Simulation summary

- Hg5S3SeTe (R3m): r²SCAN (remark: doubtful) mean density of states in a window of roughly ±0.2 eV centred on E_F 0.319 states/eV per atom
- D022 TiAl3 (I4/mmm): TM mean density of states in a window of roughly ±0.2 eV centred on E_F 0.431 states/eV per atom, mean Fermi velocity ⟨v_F⟩ 4.755 10⁵ m/s
- RuNi4Al5 (P4/mmm): OFR2 mean density of states in a window of roughly ±0.2 eV centred on E_F 0.475 states/eV per atom
- FeMnPtAu5 (Pmm2): r²SCAN mean density of states in a window of roughly ±0.2 eV centred on E_F 0.416 states/eV per atom, spin polarization near the Fermi level -32.08 %, isotropic shear modulus μ (Hill approximation) 27.44 GPa, Young's modulus (Voigt–Reuss–Hill average) 77.64 GPa, largest local magnetic moment (spin contribution) 4.280 μB, Poisson's ratio ν_H in the Hill approximation 0.415
- Au3POSe3 (Cm): GGA-PBEsol mean density of states in a window of roughly ±0.2 eV centred on E_F 0.137 states/eV per atom
- Ta2TiMoSi4 (Pmm2): HSE06 mean density of states in a window of roughly ±0.2 eV centred on E_F 0.305 states/eV per atom
- SiMnSe4 (C2/m): optB86b-vdW mean density of states in a window of roughly ±0.2 eV centred on E_F 0.250 states/eV per atom, spin polarization near the Fermi level -11.38 %, largest local magnetic moment (spin contribution) 2.871 μB
- Zr2AgNiCu2In2 (P-4m2): r²SCAN mean density of states in a window of roughly ±0.2 eV centred on E_F 0.246 states/eV per atom